| crystal | space group | method | result |
|---|---|---|---|
| Cu1 Si2 Zr2 | C2/m | r2SCAN meta-GGA | mean Bader charge (Zr) 1.39 e; mean Bader charge (Cu) -0.64 e; mean Bader charge (Si) -1.07 e |
| Rb3AgNi2Cl9 | P-3m1 | r2SCAN+U | nearest neighbours (Ni–Cl) 2.39 Å; nearest neighbours (Ag–Cl) 2.58 Å; nearest neighbours (Rb–Cl) 3.49 Å |
| Ag1 La2 Pd4 Sn3 | P4̄m2 | r2SCAN meta-GGA | mean Bader charge (La) 1.63 e; mean Bader charge (Pd) -0.85 e; mean Bader charge (Ag) -0.22 e; mean Bader charge (Sn) 0.11 e |
| Ce4 N2 S3 | C2/m | r2SCAN meta-GGA | resistivity times mean free path along worst axis 209 ×10⁻¹⁶ Ω m²; spin polarisation of current -23 % |
| Ir1 Mo1 Rh2 | Cmcm | r2SCAN meta-GGA | interband ε2 (0.5 eV) 71; interband ε2 (0.75 eV) 65; interband ε2 (1 eV) 47; interband ε2 (1.25 eV) 44; interband ε2 (1.5 eV) 46; interband ε2 (2 eV) 52 |
| Ba1 Pt1 | Cmcm | r2SCAN meta-GGA | calculated band gap with spin-orbit coupling 0.00 eV |
| Pt4AuZn | P4/mmm | r2SCAN meta-GGA | field gradient Vzz (Zn) -2.82 ×10²¹ V/m²; field gradient's asymmetry (Zn) 0.00; quadrupole coupling size (Zn) 8.32 MHz; highest NQR line (Zn) 2.50 MHz |
| ordered TaMnIrGa₀.₅Al₀.₅ | P4̄m2 | r2SCAN meta-GGA | bulk over shear modulus 1.89; longitudinal sound speed 5.55 km/s; transverse sound speed 3.09 km/s; mean sound speed 3.44 km/s; Debye temperature 424 K; minimum lattice thermal conductivity 1.1 W/(m K) |